First-principles data

crystal; symmetry; theory; remark; result
Zn2Cd3SeS4; Cm; optPBE-vdW; -; reciprocal of the direction-averaged inverse hole effective mass 0.288 m_e
SrGeV2O8; C2/m; PBEsol+U; -; reciprocal of the direction-averaged inverse hole effective mass 1.886 m_e
CdAl4As4Te; R3m; LDA; -; reciprocal of the direction-averaged inverse hole effective mass 0.306 m_e
TiSn3SSe7; P3m1; TASK; -; reciprocal of the direction-averaged inverse hole effective mass 0.245 m_e
HfSn2SiO8; I-4m2; PBEsol; -; "reciprocal of the direction-averaged inverse hole effective mass 3.173 m_e; G_Hill 59.45 GPa; Young's modulus (Voigt–Reuss–Hill average) 161.2 GPa; elastic stiffness coefficient c11 300.9 GPa; elastic stiffness coefficient c12 79.67 GPa"
Mg6S5Te; Cm; vdW-DF; -; reciprocal of the direction-averaged inverse hole effective mass 0.572 m_e
BaCd2O3; Immm; HLE17; doubtful; reciprocal of the direction-averaged inverse hole effective mass 1.069 m_e
Li3CuCl4; I-42m; r²SCAN; doubtful; reciprocal of the direction-averaged inverse hole effective mass 6.764 m_e